DFT results

LaScAl$_2$ (Fm$\bar{3}$m), manganese dopant on a scandium site, 1 out of 8; HSE; near-Fermi-level density of states (DOS, window half-width ≈ 0.4 eV): 0.356 states/eV per atom; degree of spin polarisation around E$_F$: 2.89 %; total spin magnetic moment of the cell: 4.67 μ_B; maximum local spin moment: 4.651 μ_B
Sn4As3S (Cmmm), neutral Sn-on-As antisite (site 1 of 2), 32-atom cell; SG4; near-Fermi-level density of states (DOS, window half-width ≈ 0.4 eV): 0.431 states/eV per atom
MgZr4Se8 (C2/m); vdW-DF-C09; near-Fermi-level density of states (DOS, window half-width ≈ 0.4 eV): 0.415 states/eV per atom
L12 TaIr$_3$, scandium dopant on a tantalum site, 1 out of 8; r2SCAN+rVV10; near-Fermi-level density of states (DOS, window half-width ≈ 0.4 eV): 0.408 states/eV per atom
TaNb$_4$VC$_3$ (P3m1); AM05; near-Fermi-level density of states (DOS, window half-width ≈ 0.4 eV): 0.522 states/eV per atom
MnCo$_2$CuN (P2/m); GGA-PBEsol; near-Fermi-level density of states (DOS, window half-width ≈ 0.4 eV): 0.947 states/eV per atom; degree of spin polarisation around E$_F$: -20.36 %; maximum local spin moment: 2.108 μ_B
Mg$_4$NbRh$_5$ (P4/mmm), vanadium dopant on a niobium site, 1 out of 4; r²SCAN; near-Fermi-level density of states (DOS, window half-width ≈ 0.4 eV): 0.516 states/eV per atom; degree of spin polarisation around E$_F$: 9.28 %; total spin magnetic moment of the cell: 2.083 μ_B; maximum local spin moment: 1.764 μ_B
Ir$_3$Si$_2$ (P$\bar{3}$m1); HSE; near-Fermi-level density of states (DOS, window half-width ≈ 0.4 eV): 0.155 states/eV per atom